Computed values

When randomly distributed H interstitials in AlRu (#221) (N_defects/N_sites = 2.8/100) is calculated with GGA-PBEsol, the g(EF), electronic density of states per atom at the Fermi level is 0.75 states/(eV atom).